Calculated properties

Al4Se3S (P3m1) by TPSS → electron effective mass 0.74 m_0
Ag2TaNbO6 (R3) by PBEsol → computed Eg (direct) 2.009 eV